r²SCAN predicts that the 11 O atoms (those within 4 Å of the defect) at an O vacancy (charge +2; the missing O was bonded to 2 In and 2 Zn; nearest metals In at 2.2 Å, Zn at 2.2 Å, Zn at 2.2 Å, In at 2.3 Å and Zn at 3.6 Å) in amorphous In-Ga-Zn-O (In:Ga:Zn = 5:1:6) (remark: not checked against measurements; a learned potential made the glass; includes a lasting rearrangement of the glass; without the cell's charged background, about 0.2 eV higher per unit of positive charge) has a mean O 1s binding energy shift in the initial-state approximation, relative to the same atoms without the defect of 0.16 eV.

r²SCAN predicts that the 12 O atoms (those within 4 Å of the defect) at an O vacancy (charge +2; the missing O was bonded to 3 In and 1 Ga; nearest metals Ga at 2.1 Å, In at 2.3 Å, In at 2.6 Å, In at 2.6 Å and Ga at 3.3 Å) in low-density amorphous InGaZnO4 (5.53 g/cm³) (remark: not checked against measurements; a learned potential made the glass; includes a lasting rearrangement of the glass; without the cell's charged background, about 0.2 eV higher per unit of positive charge) has a mean O 1s binding energy shift in the initial-state approximation, relative to the same atoms without the defect of 0.33 eV.

PBEsol on HSE06 geometries gives the model's 53 O atoms bonded to two Si in the amorphous SiO2 in a stack of bilayer of a-SiO2 on top of a-InGaZnO4 (remark: atoms' shifts narrowly missed their lab check; one small model of the interface; includes this model's interface dipole) a ⟨ΔEB⟩ of O 1s (initial state, zero at the mean line inside the amorphous InGaZnO4) of -0.33 eV, a min. initial-state O 1s CLS (vs. a-InGaZnO4 interior average) of -0.84 eV and a highest initial-state O 1s binding energy shift with respect to the average inside the a-InGaZnO4 of 0.41 eV.

PBEsol on HSE06 geometries predicts that the model's 2 O atoms bonded to three In and one Ga in the amorphous InGaZnO4 in a stack of bilayer of a-HfO2 on top of a-InGaZnO4 (remark: atoms' shifts narrowly missed their lab check; one small model of the interface) has a ⟨ΔEB⟩ of O 1s (initial state, zero at the mean line inside the amorphous InGaZnO4) of -0.19 eV, a min. initial-state O 1s CLS (vs. a-InGaZnO4 interior average) of -0.30 eV and a highest initial-state O 1s binding energy shift with respect to the average inside the a-InGaZnO4 of -0.08 eV.

r²SCAN gives the 14 O atoms (those within 4 Å of the defect) at an O vacancy (charge 0; the missing O was bonded to 2 In and 1 Zn; nearest metals In at 1.7 Å, In at 1.9 Å, Zn at 2.1 Å, In at 3.4 Å and In at 3.5 Å) in amorphous In-Ga-Zn-O (In:Ga:Zn = 10:1:1) (remark: not checked against measurements; a learned potential made the glass; it may ionize in a larger cell) a mean O 1s binding energy shift in the initial-state approximation, relative to the same atoms without the defect of 0.07 eV.

r²SCAN predicts that the 12 non-hydroxyl O atoms (those within 4 Å of the defect) at interstitial H (charge +1; as a hydroxyl; nearest metals Ga at 2.4 Å, In at 2.6 Å, In at 2.7 Å, In at 2.8 Å and In at 3.1 Å) in amorphous In-Ga-Zn-O (In:Ga:Zn = 2:1:3) (remark: not checked against measurements; a learned potential made the glass; without the cell's charged background, about 0.2 eV higher per unit of positive charge) has a mean O 1s binding energy shift in the initial-state approximation, relative to the same atoms without the defect of 0.12 eV.

r²SCAN predicts that the 18 non-hydroxyl O atoms (those within 4 Å of the defect) at an O vacancy holding two H (charge +2; as one H on metal and a hydroxyl; the missing O was bonded to 1 In, 1 Ga and 2 Zn; nearest metals Zn at 1.8 Å, Zn at 2.0 Å, Ga at 2.2 Å, In at 2.9 Å and Zn at 3.3 Å) in amorphous In-Ga-Zn-O (In:Ga:Zn = 2:1:2) (remark: not checked against measurements; a learned potential made the glass; without the cell's charged background, about 0.2 eV higher per unit of positive charge) has a mean O 1s binding energy shift in the initial-state approximation, relative to the same atoms without the defect of 0.17 eV.

r²SCAN gives the 13 O atoms (those within 4 Å of the defect) at interstitial H (charge -1; as H on metal; nearest metals In at 1.8 Å, Ga at 2.4 Å, In at 2.6 Å, In at 3.2 Å and Zn at 3.4 Å) in amorphous In-Ga-Zn-O (In:Ga:Zn = 2:1:1) (remark: not checked against measurements; a learned potential made the glass; usually not the lowest form at this charge; includes a lasting rearrangement of the glass; without the cell's charged background, about 0.2 eV higher per unit of positive charge) a mean O 1s binding energy shift in the initial-state approximation, relative to the same atoms without the defect of 0.01 eV.

PBEsol on r2SCAN geometries predicts that the model's 22 O atoms bonded to three Ta in the amorphous Ta2O5 in a stack of TiN(001)–amorphous Ta2O5–TiN(001) junction with O added at an areal density of 5.2 nm⁻² (remark: atoms' shifts narrowly missed their lab check; one small model of the interface; the shift's zero is unsure by a few tenths of an eV) has a mean O 1s binding energy shift in the initial-state approximation, relative to the average binding energy in amorphous Ta2O5 at 3–5.5 Å from the metal of 0.07 eV, a lowest initial-state O 1s chemical shift referenced to the mean peak position in amorphous Ta2O5 between 3 and 5.5 Å from the metal of -0.31 eV and a maximum initial-state O 1s binding energy minus the mean value in the amorphous Ta2O5 layer 3–5.5 Å from the metal of 0.34 eV.

PBEsol on HSE06 geometries gives the model's 3 O atoms bonded to two Al and one Ga in the amorphous Al2O3 in a stack of bilayer of a-Al2O3 on top of a-InGaZnO4 (remark: atoms' shifts narrowly missed their lab check; one small model of the interface; the band offset between the layers probably has the wrong sign) a ⟨ΔEB⟩ of O 1s (initial state, zero at the mean line inside the amorphous InGaZnO4) of -0.82 eV, a min. initial-state O 1s CLS (vs. a-InGaZnO4 interior average) of -1.29 eV and a highest initial-state O 1s binding energy shift with respect to the average inside the a-InGaZnO4 of -0.09 eV.

r²SCAN gives the 16 O atoms (those within 4 Å of the defect) at an O vacancy holding two H (charge 0; as two H on metals; the missing O was bonded to 2 In and 2 Ga; nearest metals Ga at 2.1 Å, In at 2.1 Å, Ga at 2.2 Å, In at 2.5 Å and Ga at 3.3 Å) in a-InGaO (In:Ga = 3:1) (remark: not checked against measurements; a learned potential made the glass) a mean O 1s binding energy shift in the initial-state approximation, relative to the same atoms without the defect of 0.04 eV.

PBEsol on HSE06 geometries predicts that the model's 2 O atoms bonded to one Al and one Si in the amorphous SiO2 in a stack of Al0.25Ga0.75N capped with SiO2 on its polar surfaces (remark: atoms' shifts narrowly missed their lab check; one small model of the interface) has a ⟨ΔEB⟩ of O 1s (initial state, zero at the mean line inside the amorphous SiO2) of -0.59 eV, a min. initial-state O 1s CLS (vs. a-SiO2 interior average) of -0.74 eV and a highest initial-state O 1s binding energy shift with respect to the average inside the a-SiO2 of -0.44 eV.